Simulation summary

formula	case	functional	remark	result
methylated amorphous SiO₂ with 2.8 × 10¹⁴ Si-CH₃/cm² and 1.4 × 10¹⁴ OH/cm² (SiOCH model)	reaction O-H* + Ru(chd)(CO)3 → O-Ru(CO)3(chd·H)* (Ru(chd)(CO)3 = tricarbonyl(1,3-cyclohexadiene)ruthenium), 1.45 nm² periodic slab, gas held at 10 Pa	transition-state theory on ωB97M-V//r2SCAN+rVV10	r2SCAN+rVV10 missed its lab check on sticking probabilities; one patch of a glass that a learned potential made; the product can fall back, so it assumes a further step that takes 1 s; the slab may have a lower form	base-10 logarithm of the per-site net rate in s⁻¹ at 150 °C, assuming no competing reactions -11.3; base-10 logarithm of the per-site net rate in s⁻¹ at 250 °C, assuming no competing reactions -12.1; base-10 logarithm of the per-site net rate in s⁻¹ at 350 °C, assuming no competing reactions -12.7; base-10 logarithm of the per-site net rate in s⁻¹ at 450 °C, assuming no competing reactions -13.1
amorphous Si₃N₄ surface with 4.3 NH₂ nm⁻² and 4.3 NH nm⁻²	reaction [C2H2N3]* + Ru(tmm)(CO)3 → [C2H2N3]Ru(tmm)(CO)2* + CO (Ru(tmm)(CO)3 = tricarbonyl(trimethylenemethane)ruthenium) at a full inhibitor layer of 1,2,4-triazole (bound by triazole + NH2* → C2H2N3* + NH3; 3.4 per nm²), less one molecule per cell,, 1.16 nm² periodic slab, gas held at 10 Pa	transition-state theory on ωB97M-V//r2SCAN+rVV10	not checked against measurements; from a constrained structure, not a true saddle; its edge-sharing tetrahedra may be unusually reactive; one patch of a glass that a learned potential made; the separated products may be too high; the slab has a lower form; with estimated vibrations	base-10 logarithm of the per-site net rate in s⁻¹ at 150 °C, assuming no competing reactions -3.4; base-10 logarithm of the per-site net rate in s⁻¹ at 250 °C, assuming no competing reactions -2.8; base-10 logarithm of the per-site net rate in s⁻¹ at 350 °C, assuming no competing reactions -2.4
clean ruthenium (0001) surface	reaction HfCp(NMe2)3 → C11H22HfN3* + H* (by C-H scission; HfCp(NMe2)3 = (cyclopentadienyl)tris(dimethylamido)hafnium) at a full inhibitor layer of butanethiol (bound by BuSH → C4H9S* + ½ H2; 5.7 per nm²), less one molecule per cell,, 1.57 nm² periodic slab, gas held at 10 Pa	transition-state theory on rev-vdW-DF2//r2SCAN+rVV10	not checked against measurements; a higher saddle may lie on the way; a product has no bond to the surface, and might desorb; an unconfirmed saddle; assumes that the H is carried off; with estimated vibrations	base-10 logarithm of the per-site net rate in s⁻¹ at 150 °C, assuming no competing reactions -29.6; base-10 logarithm of the per-site net rate in s⁻¹ at 250 °C, assuming no competing reactions -25.3; base-10 logarithm of the per-site net rate in s⁻¹ at 350 °C, assuming no competing reactions -22.3
amorphous Al2O3 with 7.2 OH per nm²	reaction O-H* + MoO2Cl2 → O-MoO2Cl* + HCl at a full inhibitor layer of dichlorodimethylsilane (bound by SiMe2Cl2 + H* → SiC2H6Cl* + HCl; 3.6 per nm²), 1.11 nm² cell, gas at 10 Pa	transition-state theory on ωB97M-V//r2SCAN+rVV10	not checked against measurements; one patch of a glass that a learned potential made; the slab has a lower form; with estimated vibrations	base-10 logarithm of the per-site net rate in s⁻¹ at 250 °C, assuming no competing reactions -18.2; base-10 logarithm of the per-site net rate in s⁻¹ at 400 °C, assuming no competing reactions -14.2; base-10 logarithm of the per-site net rate in s⁻¹ at 550 °C, assuming no competing reactions -11.6